compound & space group & system & method & remark & result \\
\hline
rhombohedral PbSi₇C₃Ge₅ & R3m & at a pressure of 8 GPa & BLYP & - & N(E) within ~0.4 eV of E_F 0.103 states/eV per atom \\
tetragonal Ta₂HfGe₂ & P4/mbm & +2% uniaxial deformation along [110] & r2SCAN+SOC & - & computed E_gap 0.00 eV \\
cubic InNb₁₅ & Pm3̄m & +4.5% [001]/[110] shear strain & MS-B86bl & - & N(E) within ~0.4 eV of E_F 1.093 states/eV per atom \\
hexagonal Co₅Ir & P6̄2m & - & PBEsol+DMFT & - & maximum dynamically screened moment of a d shell in the paramagnetic state 0.644 μB; largest instantaneous d-shell magnetic moment 1.597 μB; ratio of the quasiparticle effective mass to the band mass 1.863 \\
orthorhombic Al₅Ru₆Si & Cmmm & - & BLYP & doubtful: it includes the strain energy of another functional's geometry & formation energy from the elements -0.60 eV atom⁻¹ \\
RhIn3 & P42/mnm & - & DFT (r2SCAN) & - & atomic volume 22.3 A^3/atom \\
trigonal In₉CuNi₅ & P31m & - & hybrid DFT (HSE06) & - & atomic volume 17.8 A^3/atom \\
cubic Co₅Zr & F4̄3m & -2.4% uniaxial deformation along [111] & DFT (LDA) & - & atomic volume 11.6 A^3/atom \\
orthorhombic W₅NbMo₂ & Cmmm & - & PET-MAD-S 1.6 (machine-learned potential) & - & frequency of the lowest Γ-point optical mode (negative values denote imaginary frequencies) 107.8 cm-1 \\
tetragonal Pt₇Mn & I4/mmm & +0.5% uniaxial deformation along [110] & DFT-PBEsol & - & N(E) within ~0.2 eV of E_F 1.138 states/eV per atom; spin polarization P close to the Fermi level 23.11 %; maximum atom-resolved spin moment 3.641 μB; E(ε) − E(0) 0.280 meV per atom; stress along the uniaxial loading direction (positive for tension) 1.277 GPa \\
orthorhombic PtCoRhTa & Pmmm & -0.5% uniaxial deformation along [001] & DFT (LDA) & - & N(E) within ~0.2 eV of E_F 0.731 states/eV per atom; mean carrier speed at the Fermi energy 2.918 10⁵ m/s; spin polarization P close to the Fermi level -1.36 %; maximum atom-resolved spin moment 0.231 μB; E(ε) − E(0) 0.356 meV per atom; stress along the uniaxial loading direction (positive for tension) -1.572 GPa \\
orthorhombic Lu₃Si₅N₉O & Pbcm & - & hybrid DFT (HSE06) & - & computed E_gap 4.06 eV \\